{"compound": "CuAsO4", "space_group": "C2/m, no. 12", "system": "substitutional molybdenum impurity at the arsenic site (Mo_As), at the chemical potentials of the host's decomposition phases", "method": "r2SCAN+rVV10 with HSE06 band edges", "remark": "further charges may be stable", "formation energy with Fermi level in mid gap [eV]": 0.95}
{"compound": "La3B2N4", "space_group": "Immm", "system": "B and La on each other's sites, charge: 0", "method": "r2SCAN meta-GGA", "remark": "ends as another defect, in which an exchanged atom lies far from the site that it was given", "energy to exchange two nearby atoms [eV]": 8.33}
{"compound": "corundum aluminum oxide", "system": "migration of the gold interstitial, charge state +1", "method": "HSE06 hybrid DFT", "remark": "this method missed its lab check", "migration barrier (in all three dimensions) [eV]": 1.37}
{"compound": "InGa7N8", "space_group": "Cm", "system": "Si on Ga's site, site 4b at 0.25 0.25 0.5", "method": "HSE06 hybrid DFT", "transition level above valence band (+1/0) [eV]": 2.67, "transition level below conduction band (+1/0) [eV]": 0.02}
{"compound": "M'-type ytterbium tantalate (11-1) surface", "system": "O-terminated, with 2 O beneath, from the bulk band edges", "method": "HSE06 hybrid DFT", "ionization potential [eV]": 8.3}
{"compound": "SrAl4O7", "space_group": "C2/c", "system": "(001) surface, ending in O over O and O", "method": "r2SCAN meta-GGA", "surface energy [J/m²]": 1.4}
{"compound": "BeCdSi2P4", "space_group": "I-4, no. 82", "system": "vacancy on the silicon sublattice (V_Si), crystallographic site 2b, atomic coordinates (0, 0, 0.5)", "method": "HSE06 hybrid DFT", "remark": "further charges may be stable", "transition level above valence band (+2/0) [eV]": 0.38, "transition level below conduction band (+2/0) [eV]": 1.68}
{"compound": "Cu2BeSiTe4", "space_group": "I-42m", "system": "Al on Si's site, in the growth that favours it most", "method": "r2SCAN+rVV10 with HSE06 band edges", "formation energy with Fermi level in mid gap [eV]": -0.14}
{"compound": "Na2VO(P2O7)", "space_group": "P21/c, no. 14", "system": "(010) surface plane, O-terminated, with Na beneath", "method": "r2SCAN+U", "outer atoms move out from slab middle (O) [Å]": -0.06}
{"compound": "Cu2In2TeS3", "space_group": "C2, no. 5", "system": "indium-on-copper antisite defect (In_Cu)", "method": "r2SCAN with HSE06 band edges", "remark": "further charges may be stable", "transition level above valence band (+2/0) [eV]": 0.85, "transition level below conduction band (+2/0) [eV]": 0.19}
{"compound": "Hf3SnO8", "space_group": "P2, no. 3", "system": "interstitial hafnium (Hf_i)", "method": "HSE06 hybrid DFT", "transition level above valence band (+4/+2) [eV]": 2.98, "transition level below conduction band (+4/+2) [eV]": 2.53}
{"compound": "YSc3Se6", "space_group": "P21/m, no. 11", "system": "scandium-on-yttrium antisite defect (Sc_Y), in the growth regime where the defect forms most readily", "method": "r2SCAN with HSE06 band edges", "formation energy with Fermi level in mid gap [eV]": 0.56}
{"compound": "KTlO2", "space_group": "R-3m", "system": "(21-34) surface, ending in KTlO2 over KTlO2, from the bulk band edges", "method": "HSE06 hybrid DFT", "electron affinity [eV]": 3.2}
{"compound": "InGaZnO4", "space_group": "P2/m", "system": "Zn on Ga's site next to a vacancy of In, an ordered alloy", "method": "HSE06 hybrid DFT", "remark": "Zn_Ga–v_In(0) can rearrange into a lower defect; the host may rearrange around Zn_Ga–v_In(0); the host may rearrange around Zn_Ga–v_In(-1); Zn_Ga–v_In can rearrange into a lower defect", "transition level above valence band (0/-1) [eV]": 1.00, "transition level below conduction band (0/-1) [eV]": 1.98}
{"compound": "Ti2Rh", "space_group": "I4/mmm, no. 139", "system": "neutral vacancy on the rhodium sublattice (V_Rh), under rhodium-rich conditions", "method": "r2SCAN meta-GGA", "unrelaxed formation energy [eV]": 3.15, "change of net moment [μB]": 0.0}
{"compound": "β-potassium tetrahydroborate", "system": "vacancy on the hydrogen sublattice (V_H)", "method": "r2SCAN with HSE06 band edges", "zero phonon line (electron capture at charge +1) [eV]": 4.15, "relaxation energy (electron capture at charge +1) [eV]": 0.97, "mean phonon energy (electron capture at charge +1) [meV]": 60, "lower bound on the Huang Rhys factor (electron capture at charge +1)": 16.3, "classical barrier to nonradiative capture (electron capture at charge +1) [eV]": 2.60, "emission peak if radiative (electron capture at charge +1) [eV]": 3.18}